According to PBEsol, the F_{Te} defect in ZnTe (q = +1, with off-site relaxation of the fluorine atom) has a F–Zn distance for the 2 nearest Zn atoms among the neighbors of F and of its initial site of 2.01 Å, a F–Zn stretching force constant for the 2 nearest Zn atoms among the neighbors of F and of its initial site of 3.5 eV/Å², a distance r(F–Zn) to the 3rd nearest of the Zn atoms adjacent to F or to its site before relaxation of 3.78 Å, a F–Zn stretching force constant for the 3rd nearest Zn among the neighbors of F and of its initial site of -0.2 eV/Å², a F–Zn distance (4th nearest Zn among the neighbors of F and of its original site) of 3.79 Å and a stretching constant k(F–Zn) for the 4th nearest Zn among atoms neighboring F or its starting site of -0.2 eV/Å².